Crystal & Symmetry & Case & Method & Remark & Computed minimum direct band gap [eV] & experimental value \\
\hline
zinc-blende AlP & F-43m & - & HSE & - & 4.163 & smallest direct gap 3.63 eV (zincblende, at zone centre, extrapolated to 0 K) \\
Cs2TiCl6 & Fm-3m & (111) surface, 5.9 Å film & HSE & - & 3.774 & - \\
Ba2OS & R-3m & (11-20) face, film thickness 6.2 Å & GGA-PBEsol & - & 1.710 & - \\
Ge4H & - & isolated sheet, F substituted for the outermost H atoms & BLYP & doubtful: the gap is so narrow that the bands may be crossed or inverted & 0.098 & - \\